DFT results

| Formula | Space group | Theory | Remark | Formation energy [eV/atom] |
|---|---|---|---|---|
| Ag₅Y | F-43m, #216 | BLYP | - | -0.18 |
| ordered NaLi₂P₀.₅Sb₀.₅ | Pmm2, #25 | PET-MAD-S 1.6 (machine-learned potential) | - | -0.65 |
| Y6NiPdAg4 | C2/m | r2SCAN meta-GGA | - | -0.42 |
| AuIn₂Zn | P6₃/mmc, #194 | DFT-LDA | doubtful: it includes the strain energy of another functional's geometry | -0.03 |